Crystal  Symmetry  System  Theory  Remark  Result
Sr₂CoGe  R3m  -  r2SCAN  doubtful: differences from other cells or methods may come from unequal k-meshes, smearings or other settings  arithmetic mean of the Voigt and Reuss shear moduli 9.50 GPa; E_VRH 25.56 GPa; elastic stiffness constant C11 63.15 GPa; elastic stiffness constant C12 30.86 GPa; elastic stiffness constant C13 7.63 GPa; elastic stiffness constant C33 42.31 GPa
Zr₂NbB₄  Immm  -  PET-MAD-S 1.6 (machine-learned potential)  -  arithmetic mean of the Voigt and Reuss shear moduli 157.4 GPa; E_VRH 366.8 GPa; Voigt-Reuss-Hill Poisson ratio ν_VRH 0.165; speed of sound (longitudinal, polycrystalline) 7.731 km/s; v_t (polycrystal) 4.896 km/s; elastic Debye temperature θ_D 710.1 K
Ag₄AuIn₃  P2/m  -  PET-OMat-S (machine-learned potential)  -  arithmetic mean of the Voigt and Reuss shear moduli 8.94 GPa; E_VRH 25.69 GPa; Voigt-Reuss-Hill Poisson ratio ν_VRH 0.436; speed of sound (longitudinal, polycrystalline) 2.796 km/s; v_t (polycrystal) 0.942 km/s; elastic Debye temperature θ_D 117.5 K
Ba2LuBiO6  C2/m  -  BEEF-vdW  -  arithmetic mean of the Voigt and Reuss shear moduli 46.90 GPa; E_VRH 123.3 GPa; energy relative to the R3̄ phase -0.12 meV/atom; Voigt-Reuss-Hill Poisson ratio ν_VRH 0.314; speed of sound (longitudinal, polycrystalline) 4.724 km/s
CaPtPdGe₂  I4̄m2  -  PET-OMat-S (machine-learned potential)  -  arithmetic mean of the Voigt and Reuss shear moduli 18.14 GPa; E_VRH 50.93 GPa; elastic stiffness constant C11 131.3 GPa; elastic stiffness constant C12 43.12 GPa; elastic stiffness constant C13 79.77 GPa; elastic stiffness constant C33 139.3 GPa
RhSeBr  P3m1  -  r2SCAN+rVV10  -  arithmetic mean of the Voigt and Reuss shear moduli 18.93 GPa; E_VRH 48.51 GPa; elastic stiffness constant C11 116.9 GPa; elastic stiffness constant C12 35.66 GPa; elastic stiffness constant C13 18.62 GPa
Zr₄RuNi  P4/mmm  -  PET-OMat-S (machine-learned potential)  -  arithmetic mean of the Voigt and Reuss shear moduli 47.49 GPa; E_VRH 126.3 GPa; elastic stiffness constant C11 224.3 GPa; elastic stiffness constant C12 79.23 GPa; elastic stiffness constant C13 85.01 GPa; elastic stiffness constant C33 171.3 GPa
CrPt₆Sb  P4/mmm  -  MACE-MPA-0 (machine-learned potential)  -  arithmetic mean of the Voigt and Reuss shear moduli 45.54 GPa; E_VRH 127.1 GPa; elastic stiffness constant C11 264.8 GPa; elastic stiffness constant C12 172.3 GPa; elastic stiffness constant C13 176.5 GPa; elastic stiffness constant C33 245.6 GPa
HfVF₆  Fm3̄m  -  PET-OMat-S (machine-learned potential)  -  arithmetic mean of the Voigt and Reuss shear moduli 33.11 GPa; E_VRH 86.46 GPa; elastic stiffness constant C11 202.9 GPa; elastic stiffness constant C12 9.84 GPa; elastic stiffness constant C44 12.96 GPa; Voigt-Reuss-Hill Poisson ratio ν_VRH 0.306
FeCo₉Pt₂  P3m1  -  PET-OMat-S (machine-learned potential)  -  arithmetic mean of the Voigt and Reuss shear moduli 91.78 GPa; E_VRH 232.4 GPa; elastic stiffness constant C11 315.1 GPa; elastic stiffness constant C12 115.3 GPa; elastic stiffness constant C13 81.92 GPa; elastic stiffness constant C33 304.8 GPa
Mg₂HgSe₂Te  Cm  -  PET-MAD-S 1.6 (machine-learned potential)  -  arithmetic mean of the Voigt and Reuss shear moduli 14.80 GPa; E_VRH 39.83 GPa; Voigt-Reuss-Hill Poisson ratio ν_VRH 0.345; speed of sound (longitudinal, polycrystalline) 3.541 km/s; v_t (polycrystal) 1.721 km/s; elastic Debye temperature θ_D 186.1 K
MnRh₅Au₂  I4/mmm  -  MACE-MPA-0 (machine-learned potential)  not the ground state  arithmetic mean of the Voigt and Reuss shear moduli 74.02 GPa; E_VRH 196.0 GPa; elastic stiffness constant C11 255.1 GPa; elastic stiffness constant C12 157.1 GPa; elastic stiffness constant C13 147.1 GPa; elastic stiffness constant C33 253.8 GPa
Fe3Pt  P2/m  -  PET-OMat-S (machine-learned potential)  -  arithmetic mean of the Voigt and Reuss shear moduli 60.54 GPa; E_VRH 162.1 GPa; Voigt-Reuss-Hill Poisson ratio ν_VRH 0.339; speed of sound (longitudinal, polycrystalline) 4.632 km/s; v_t (polycrystal) 2.288 km/s; elastic Debye temperature θ_D 325.1 K
SrCu₂GeTe₄  I4̄2m  -  PBEsol  -  arithmetic mean of the Voigt and Reuss shear moduli 7.11 GPa; E_VRH 20.14 GPa; elastic stiffness constant C11 84.24 GPa; elastic stiffness constant C12 59.69 GPa; elastic stiffness constant C13 33.50 GPa; elastic stiffness constant C33 31.24 GPa
La2Pd2In  P4/mbm  -  CHGNet 0.3.0 (machine-learned potential)  -  arithmetic mean of the Voigt and Reuss shear moduli 10.59 GPa; E_VRH 30.18 GPa; elastic stiffness constant C11 79.18 GPa; elastic stiffness constant C12 59.55 GPa; elastic stiffness constant C13 62.42 GPa; elastic stiffness constant C33 80.35 GPa
Be4CdTe5  I-4m2  -  PET-OMat-S+D3(BJ) (machine-learned potential)  -  arithmetic mean of the Voigt and Reuss shear moduli 30.51 GPa; E_VRH 77.47 GPa; elastic stiffness constant C11 103.1 GPa; elastic stiffness constant C12 21.66 GPa; elastic stiffness constant C13 41.52 GPa; elastic stiffness constant C33 89.08 GPa
ZnGeN2  R3m  -  PBEsol  -  arithmetic mean of the Voigt and Reuss shear moduli 79.30 GPa; E_VRH 205.3 GPa; elastic stiffness constant C11 294.7 GPa; elastic stiffness constant C12 120.9 GPa; elastic stiffness constant C13 87.01 GPa; elastic stiffness constant C33 318.0 GPa
Mn3B  I-42m  -  MACE-MPA-0 (machine-learned potential)  -  arithmetic mean of the Voigt and Reuss shear moduli 132.4 GPa; E_VRH 331.8 GPa; elastic stiffness constant C11 353.9 GPa; elastic stiffness constant C12 200.6 GPa; elastic stiffness constant C13 121.9 GPa; elastic stiffness constant C33 415.4 GPa
CaPdGa₂Ge  I4mm  -  SevenNet-0 (machine-learned potential)  -  arithmetic mean of the Voigt and Reuss shear moduli 6.99 GPa; E_VRH 20.24 GPa; elastic stiffness constant C11 64.51 GPa; elastic stiffness constant C12 55.44 GPa; elastic stiffness constant C13 67.91 GPa; elastic stiffness constant C33 111.2 GPa
CrPtF6  P-1  on the lattice of CuPtF6  SevenNet-0 (machine-learned potential)  doubtful  arithmetic mean of the Voigt and Reuss shear moduli 21.30 GPa; E_VRH 53.83 GPa; Voigt-Reuss-Hill Poisson ratio ν_VRH 0.264; speed of sound (longitudinal, polycrystalline) 3.395 km/s; v_t (polycrystal) 1.924 km/s; elastic Debye temperature θ_D 270.7 K
La₆In₂N  Fm3̄m  -  PET-OMat-S (machine-learned potential)  -  arithmetic mean of the Voigt and Reuss shear moduli 19.24 GPa; E_VRH 49.66 GPa; elastic stiffness constant C11 58.39 GPa; elastic stiffness constant C12 30.02 GPa; elastic stiffness constant C44 23.60 GPa; Voigt-Reuss-Hill Poisson ratio ν_VRH 0.290
CoNi2Si4  R-3m  -  MACE-MPA-0 (machine-learned potential)  -  arithmetic mean of the Voigt and Reuss shear moduli 29.92 GPa; E_VRH 84.11 GPa; elastic stiffness constant C11 165.6 GPa; elastic stiffness constant C12 147.7 GPa; elastic stiffness constant C13 107.5 GPa; elastic stiffness constant C33 299.7 GPa
B2 NiHf  Pm-3m  -  MACE-MPA-0 (machine-learned potential)  -  arithmetic mean of the Voigt and Reuss shear moduli 41.96 GPa; E_VRH 114.4 GPa; elastic stiffness constant C11 193.5 GPa; elastic stiffness constant C12 112.2 GPa; elastic stiffness constant C44 42.84 GPa; Voigt-Reuss-Hill Poisson ratio ν_VRH 0.363
Lu6MoO12  R-3  on the lattice of Sc6MoO12  r2SCAN  -  arithmetic mean of the Voigt and Reuss shear moduli 91.49 GPa; E_VRH 246.3 GPa; elastic stiffness constant C11 396.2 GPa; elastic stiffness constant C12 244.6 GPa; elastic stiffness constant C13 175.5 GPa
NaLi₂AcP₂  P3̄m1  -  PET-OMat-S (machine-learned potential)  -  arithmetic mean of the Voigt and Reuss shear moduli 39.84 GPa; E_VRH 93.69 GPa; elastic stiffness constant C11 105.9 GPa; elastic stiffness constant C12 23.75 GPa; elastic stiffness constant C13 23.02 GPa; elastic stiffness constant C33 84.62 GPa
La₄PdPt₃Si₄  P1  P1-type ordering  PET-OMat-S (machine-learned potential)  -  arithmetic mean of the Voigt and Reuss shear moduli 26.10 GPa; E_VRH 72.02 GPa; Γ-point frequency of the computational cell's topmost phonon branch 325.4 1/cm; ΔE relative to the C2 configuration 0.035 meV/atom; Voigt-Reuss-Hill Poisson ratio ν_VRH 0.380; speed of sound (longitudinal, polycrystalline) 4.004 km/s
CuAl₄Sb₄Te  Cm  -  PET-OMAD-S (machine-learned potential)  -  arithmetic mean of the Voigt and Reuss shear moduli 17.97 GPa; E_VRH 48.22 GPa; Voigt-Reuss-Hill Poisson ratio ν_VRH 0.342; speed of sound (longitudinal, polycrystalline) 4.019 km/s; v_t (polycrystal) 1.970 km/s; elastic Debye temperature θ_D 216.4 K
cubic perovskite sodium tantalate  -  -  PET-OMat-S (machine-learned potential)  -  arithmetic mean of the Voigt and Reuss shear moduli 109.3 GPa; E_VRH 275.9 GPa; elastic stiffness constant C11 436.0 GPa; elastic stiffness constant C12 71.50 GPa; elastic stiffness constant C44 76.66 GPa; Voigt-Reuss-Hill Poisson ratio ν_VRH 0.262
TiCoNi₂Ge₂  P4mm  -  PET-OMat-S (machine-learned potential)  doubtful: the cell is unstable against strain in DFT  arithmetic mean of the Voigt and Reuss shear moduli 39.32 GPa; E_VRH 107.9 GPa; elastic stiffness constant C11 173.2 GPa; elastic stiffness constant C12 124.9 GPa; elastic stiffness constant C13 111.1 GPa; elastic stiffness constant C33 240.3 GPa
FePt₂Ni  I4/mmm  -  PET-OMat-S (machine-learned potential)  -  arithmetic mean of the Voigt and Reuss shear moduli 110.1 GPa; E_VRH 278.0 GPa; elastic stiffness constant C11 288.1 GPa; elastic stiffness constant C12 140.0 GPa; elastic stiffness constant C13 151.9 GPa; elastic stiffness constant C33 297.3 GPa
Fe₅Pt₆Co  Cmmm  -  PET-OMat-S (machine-learned potential)  -  arithmetic mean of the Voigt and Reuss shear moduli 85.88 GPa; E_VRH 224.5 GPa; Voigt-Reuss-Hill Poisson ratio ν_VRH 0.307; speed of sound (longitudinal, polycrystalline) 4.532 km/s; v_t (polycrystal) 2.392 km/s; elastic Debye temperature θ_D 331.1 K
Ir₃RhAl₄  P2/m  -  PET-MAD-S 1.6 (machine-learned potential)  -  arithmetic mean of the Voigt and Reuss shear moduli 94.85 GPa; E_VRH 245.0 GPa; Voigt-Reuss-Hill Poisson ratio ν_VRH 0.291; speed of sound (longitudinal, polycrystalline) 5.220 km/s; v_t (polycrystal) 2.832 km/s; elastic Debye temperature θ_D 392.0 K